Calculated properties

- Mn diffusion along the Σ11 (332)[1-10] symmetric tilt grain boundary in fcc Cu: DFT (PBEsol) (remark: the same calculation in r2SCAN missed its lab check) ΔE_sub of Mn relative to the most stable Mn state there 0.00 eV, energy of substitutional Mn paired with an Cu-site vacancy, relative to the lowest-energy Mn state there 0.39 eV, relative energy of the Mn interstitial or interstitialcy, referenced to the most stable Mn state there 0.80 eV
- manganese grain-boundary diffusion along the CSL Σ5 (310)[001] symmetric tilt boundary in face-centred cubic iridium: DFT (PBEsol) (remark: the same calculation in r2SCAN missed its lab check) ΔE_sub of Mn relative to the most stable Mn state there 0.00 eV, relative energy of the Mn interstitial or interstitialcy, referenced to the most stable Mn state there 0.69 eV